## Li5Cu(PO4)2 (space group #6)
r2SCAN shifted to the HSE06 gap results
energy at which direct absorption first reaches 1 per micrometre: 4.95 eV
computed energy difference ΔE (absorption onset minus band gap): 0.78 eV
energy at which direct absorption first reaches 10 per micrometre: 7.07 eV
589 nm absorption coefficient due to k-conserving transitions: 0.00 per μm
η_max of an ideal 0.5 μm thick solar cell (direct transitions only): 0.0 %